Compound & Space group & Case & Method & Remark & Result \\
\hline
Cs2LiTaO4 & Pca21 & - & r2SCANh & - & net magnetization 0.00 Bohr magnetons per atom \\
Li6GeSbSeS & I4mm & - & vdW-DF3-opt2 & - & computed energy gap 0.00 eV \\
Cr$_3$Fe$_2$Ag$_3$Li$_4$O$_{16}$ & Cm, no. 8 & - & r2SCAN+U & the magnetic order is undecided & maximum local magnetic moment 3.83 μ_B; magnetization 0.04 T; lowest energy among non-FM spin configurations, referenced to FM -168.2 meV per magnetic atom \\
La$_2$AsCl$_2$ & R$\bar{3}$m, no. 166 & gap: HSE06, wavelength: 193, period: 100, width: 30, height: 150 & r2SCAN, with independent particles & - & film refractive index at 193 nm 2.15; film k at 193 nm 1.33 \\
Sr$_2$Te$_5$Br$_2$ & Cmcm, no. 63 & - & r2SCAN, for the best-conducting or the mean polarisation & - & energy of the lowest-lying plasmon mode for the most conducting or the mean polarization 3.92 eV \\
V$_2$Si$_2$O$_7$ & P$\bar{1}$, no. 2 & - & r2SCAN+U & - & B$_0$ 175 GPa \\
CuPbOSe & P4/nmm, no. 129 & - & r²SCAN & - & shear modulus 18 GPa; elastic modulus 45 GPa \\
NdPt3B & P4mm & - & r²SCAN & - & B$_0$ 186 GPa \\
BiCdTeI3 & P3m1 & temperature: 300 & r2SCAN+rVV10 & - & lattice thermal conductivity κ$_L$ in the c direction at 300 K from the phonon BTE with the r2SCAN functional 0.35 W/m-K \\
YCa$_2$C$_6$ & Immm, no. 71 & - & r2SCAN, from the optical spectrum & - & ω$_p$,intra 4.00 eV \\
Zn3Al & P4/mmm & - & r2SCAN, from the Fermi surface & - & ⟨ω$_p$⟩ 11.30 eV \\
Ti$_3$GeN & Cmcm, no. 63 & - & PBEsol & - & resistivity of a square wire of width 8 nm at 300 K 20.0 μΩ cm \\
IrFe & Pm$\bar{3}$m, no. 221 & - & r²SCAN & - & resistivity scaling figure of merit ρ$_0$ × λ 39.8 10⁻¹⁶ Ω m²; ρλ figure of merit along the optimum axis 39.8 10⁻¹⁶ Ω m²; ρλ along the worst axis 39.8 10⁻¹⁶ Ω m²; transport spin polarisation P$_t$ (negative for minority spin) 0.00 % \\
InTlSe$_2$ & R$\bar{3}$m, no. 166 & - & r²SCAN & - & electronic dielectric constant 10.79; lowest optical phonon frequency 40 cm⁻¹; highest zone-centre phonon wavenumber with the longitudinal-optical (LO) correction 200 cm⁻¹; maximum principal refractive index n$_{max}$ 3.59; average transverse effective charge of indium 4.28 e \\
YSb$_3$Se$_6$(001) & Pm, no. 6 & - & r²SCAN & - & γ$_{surf}$ 0.04 J m⁻² \\
Pt$_3$Ti$_4$ & I4/mmm, no. 139 & - & PBEsol & - & theoretical density 11.91 g cm⁻³; E$_{compound}$ − E$_{competing}$ phases 124 meV/atom; Fermi-level density of states 1.38 per eV per atom \\